1. clean (0001) facet of α-Al2O3, reaction Al(acac)2* + Hacac(g) → Al(acac)3* + H* (on O) at a top Al atom (originally bonded to 3 O), 1.37 nm² cell: HSE06-D3(BJ)//r2SCAN+rVV10 (remark: not checked against measurements; a state may be metastable; crowded by its periodic images) ligand uptake energy (negative = exothermic) -2.00 eV
2. HfF4(100) with an extra HfF4 formula unit, reaction Hf(py)* + pyridine(g) → Hf(py)2* (py = pyridine) at the added Hf atom (originally bonded to 6 F), 1.52 nm² cell: HSE06-D3(BJ)//r2SCAN+rVV10 (remark: not checked against measurements) ligand uptake energy (negative = exothermic) -1.58 eV
3. α-AlF3(01-12) decorated with a single added AlF3 unit, reaction Al* + F* + CH3SH(g) → Al(SCH3)* + HF(g) at the added Al atom (originally bonded to 5 F), 1.92 nm² cell: rev-vdW-DF2//r2SCAN+rVV10 (remark: not checked against measurements) ligand uptake energy (negative = exothermic) 0.54 eV
4. chlorinated monoclinic HfO2(-111) surface at a Cl coverage of 9.2 nm⁻², reaction Hf(hfac)2* + Cl* + Hhfac(g) → Hf(hfac)3* + HCl(g) at a top Hf atom (originally bonded to 4 O and 3 Cl), 1.31 nm² cell: ωB97M-V//r2SCAN+rVV10 (remark: not checked against measurements; a state may be metastable; crowded by its periodic images; includes the strain of a crowded layer; may include a rearrangement of the surface) ligand uptake energy (negative = exothermic) -0.14 eV